Task: estimate the r²SCAN on r²SCAN+rVV10 geometries result for a Cr atom (bonded to 6 C) of intact adsorbed Cr(CO)6 on pristine NiSi(010) in the Pnma setting with b as the smallest lattice parameter (surface coverage 0.89 nm⁻²) (remark: the thin slab distorts; the surface is metastable, as it has a lower form; at best metastable, as a reacted form is lower).
Answer: Bader effective charge of chromium in the ground state 1.21 e, Bader charge of Cr with the core hole (hole charge included) 0.98 e and number of electrons gained by the adsorbate on core-hole formation from Bader analysis, which overestimates the charge transfer 0.72

Task: estimate the DFT-r2SCAN result for Cr incorporated on the Al sublattice (CrAl) in Ni₂Al₃ (P-3m1, No. 164) (most stable of the symmetry-inequivalent sites).
Answer: q_Bader(Cr) 0.59 e, atomic magnetic moment of chromium 3.20 Bohr magnetons, relaxation volume ΔV_rel 1.6 Å3, minimum Cr-Ni distance 2.48 Å and minimum Cr-Al distance 2.70 Å

Task: estimate the DFT-r2SCAN result for Cr incorporated on the Si sublattice (CrSi) in RuSi (Pm-3m, No. 221).
Answer: q_Bader(Cr) 0.95 e, atomic magnetic moment of chromium 2.53 Bohr magnetons, relaxation volume ΔV_rel 1.0 Å3, minimum Cr-Ru distance 2.56 Å and minimum Cr-Si distance 2.88 Å

Q: What does DFT-r2SCAN give for Cr incorporated on the Mo sublattice (CrMo) in Mo₃Si (Pm-3n, No. 223)?
A: The q_Bader(Cr) is 0.49 e, the atomic magnetic moment of chromium is 0.87 Bohr magnetons, the relaxation volume ΔV_rel is -3.7 Å3, the minimum Cr-Mo distance is 2.38 Å and the minimum Cr-Si distance is 2.69 Å.

Task: estimate the DFT-r2SCAN result for Cr diffusion by exchange with a vacancy in MoN (Pnma, No. 62) (replacing molybdenum, paired with a molybdenum vacancy, with b < c < a).
Answer: chromium Bader net charge in the minimum-energy state 1.52 e, magnetic moment of Cr in the lowest-energy state 2.39 Bohr magnetons, relaxation volume Ω_rel of the lowest-energy state -7.4 Å3 and nearest chromium-nitrogen separation in the lowest-energy state 2.10 Å